First-principles data

[r²SCAN] low-density a-InGaZnO4 (ρ = 5.24 g/cm³), O atom (bonded to 1 In, 1 Ga and 1 Zn; 3.29 Å from the defect) at an O vacancy holding one H (charge -1; as H on metal; the missing O was bonded to 1 Ga and 2 Zn; nearest metals Zn at 1.6 Å, Ga at 1.7 Å, Zn at 2.1 Å, Zn at 2.8 Å and Zn at 3.7 Å) (remark: such values missed their lab check; a learned potential made the glass; it may ionize in a larger cell; metals trap two of the electrons, and in HSE06 such forms are almost never as stable as charge +1): quadrupole coupling C_Q of ¹⁷O = 4.36 MHz, field-gradient asymmetry η = 0.53